| Formula | System | Method | Remark | Smallest bonded O–Zr distance [Å] | Length of the longest oxygen–zirconium bond [Å] | Interatomic distance of the O-W bond (substrate to adsorbate) [Å] |
|---|---|---|---|---|---|---|
| pristine monoclinic ZrO2(-111) | surface O atom (bonded to 2 Zr, and to W of the adsorbate; 0.1 Å above the adsorbate-free surface's top heavy atom) beside reacted WF6 (split into F5W (on O and Zr) and F (on Zr)), θ = 0.75 nm⁻² | r2SCAN+rVV10 | other products may be lower | 2.13 | 2.37 | 1.88 |